Simulation summary

Calculations on calcium zirconate (CaZrO₃) in R3̄, no. 148 with vdW-DF-cx (remark: doubtful: it includes the strain energy of another functional's geometry) yield a ΔE relative to Pm3̄m of -165.6 meV atom⁻¹.